First-principles data

r2SCAN predicts that an O atom (bonded to 1 In, 1 Ga and 1 Zn; 3.62 Å from the defect) at interstitial H (charge +1; as a hydroxyl; nearest metals Ga at 2.2 Å, Zn at 2.3 Å, Zn at 2.3 Å, Zn at 2.7 Å and Zn at 2.8 Å) in amorphous In-Ga-Zn oxide (In:Ga:Zn = 1:3:6) (remark: such values missed their lab check; a learned potential made the glass; includes a lasting rearrangement of the glass; the sign means little, as η is near 1) has a ¹⁷O C_Q of 4.33 MHz and a η (EFG) of 0.94. r2SCAN+rVV10 predicts that a single niobium atom on the (0001) face of zirconium (remark: this method missed its lab check on barriers; probably depends on the cell's size; the slab's magnetism may be an artefact) has an activation energy for adatom exchange with a surface atom of 0.850 eV. rev-vdW-DF2 gives the band of the antisymmetric C-H stretch of CH3 bonded to O (mixed with the symmetric C-H stretch of CH3 bonded to C; 2 modes per cell) at the reacting site after the step Si-H* + Hf(MeCp)2Me(OMe) → Si-Hf(MeCp)2(OMe)* + CH4 on H-saturated Si(100)-2×1 (two H per dimer, one on each Si) (slab model with a cell area of 1.2 nm²) (remark: the product may have lower forms) an intensity-weighted band centre (harmonic) of 2952 cm⁻¹. HSE06 (relaxed in HSE06) + transition-state theory with r2SCAN prefactors gives interstitial H in amorphous InGaZnO4 of low density (4.75 g/cm³) (168-atom sample no. 6) (remark: a learned potential made the glass; the activation energy is too high, to judge by measurements) a log10 of the frequency factor D0 for diffusion in cm²/s, charge +1, 100–400 °C of -1.9. r2SCAN predicts that cubic Ru (ruthenium metal) (Fm-3m) (stretched along [221], otherwise unconstrained) has an initial modulus of elasticity of 560 GPa. r2SCAN predicts that an In atom (bonded to 6 O; 2.30 Å from the defect) at an O vacancy (charge +2; the missing O was bonded to 1 In and 3 Zn; nearest metals Zn at 2.3 Å, In at 2.3 Å, Zn at 2.6 Å, Zn at 2.7 Å and Zn at 2.7 Å) in amorphous In-Zn oxide (In:Zn = 1:3) (remark: such values missed their lab check, which had only other elements; a learned potential made the glass) has a ¹¹⁵In NQCC (C_Q) of 102 MHz and a η (EFG) of 0.78. r2SCAN-D4/SMD//B3LYP-D4 with 12 explicit outer waters predicts that the aqueous equilibrium [Pd(SO4)(H2O)3] + SO4²⁻ ⇌ [Pd(SO4)2(H2O)2]²⁻ + H2O (ligand, in any protonation state: sulfate) (remark: the same calculation in ωB97M-V/SMD missed its lab check; the method's mean absolute error on like measurements is 2.9 log units) has a log10 K_assoc at T = 25 °C of -3.2. r2SCAN+rVV10//rev-vdW-DF2 gives Ti(N(CH3)2)2Cl adsorbed on Si/Ti-terminated Ti5Si3(0001) (remark: the same calculation in rev-vdW-DF2 missed its lab check; run without spin, with rev-vdW-DF2's change with spin added; the program warned about an electronic state) a formation energy (reference states: Ti(s), CH4(g), NH3(g), HCl(g), H2(g)) of -1.77 eV. harmonic transition-state theory on rev-vdW-DF2 gives SiH3F* dissociation to SiH3* + F* on the CoSi2(110) surface exposing both Co and Si (remark: this method missed its lab check on barriers; it probably has a faster way to split; only an estimate, as no saddle converged; a reactant or product has no intact minimum) a log₁₀(k_−1/s⁻¹), reverse step, per site with θ = 1 for each reacting adsorbate, T = 300 °C of 5.7. HSE06 ΔSCF on r2SCAN+rVV10 geometries predicts that a surface Hf atom (bonded to 6 O, and to Cl of the adsorbate; 1.2 Å below the adsorbate-free surface's top heavy atom) beside intact adsorbed BCl3 on clean monoclinic HfO2(001) slab (adsorbed at a surface density of 0.95 × 10¹⁴ per cm²) (remark: its lab check passed, but had no case like this; the surface is metastable, as it has a lower form; at best metastable, as a reacted form is lower; a bond of the surface opens; less sure for a transition metal in a compound) has a Hf 4f7/2 binding energy shift relative to the substrate peak of 0.30 eV. DD-RSH-CAM gives Na in an interstitial position (Na_i) in cubic lanthana (Ia-3) (remark: r2SCAN misplaces the host's 4f levels; a lower state may be missing; a less sure level; may be too shallow; the host's gap may be too wide; this method missed its lab check) a (+/0) defect level above the top of the valence band of 5.41 eV and a (+/0) defect level below the bottom of the conduction band of 0.81 eV. r2SCAN+rVV10 on r2SCAN geometries gives the recoil ejection of Cl from the surface of ZrO2(-111) (monoclinic), bare then modified, O ⟶ 2 Cl at 0.8 nm⁻² (Cl bonded to 2 Zr atoms of the slab and 0.16 Å lower than the highest atom, initial velocity along the outward normal, 1.33 nm² supercell, T = 0 K) (remark: not checked against measurements) an energy required to fully detach neutral Cl without re-optimisation of any atomic positions of 5.62 eV.